First-principles data

| compound | system | method | remark | result |
|---|---|---|---|---|
| amorphous SiO2 slab terminated with OH at an areal density of 4.1 nm⁻² | etch step (*O)2SiF2 + H2(g) → (*O)SiHF2 + *OH (H2 breaking the Si-O back bond; once the site has reacted with 1 HF), site: Si, initial bonds: F 1.57 Å, F 1.58 Å, O 1.60 Å, O 1.61 Å, bond broken: 1.61 Å, cell area: 1.45 nm² | r2SCAN+rVV10 | one patch of a glass that a learned potential made; one site of one small amorphous model; the surface is metastable, as it has a lower form | energy of the highest occupied state of the initial slab, referenced to vacuum -8.03 eV; vacuum-aligned LUMO level of the starting slab -1.71 eV; μ⊥(TS) − μ⊥(initial surface) per cell, positive toward the vacuum -0.09 e Å |
| H/Si(110) | reaction GeCl4(g) + H* → GeCl3* + HCl(g) (exchange with a surface group; the two bonds swap partners) at a surface Si atom, 1.25 nm² surface cell | r2SCAN+rVV10 | its k-points omit Γ, so the gap may be too wide | energy of the slab's highest occupied state with respect to vacuum prior to reaction -5.30 eV; E_LUMO − E_vac of the slab before reaction -3.23 eV; slab HOMO energy vs. vacuum after reaction (any gas-phase product removed) -6.01 eV |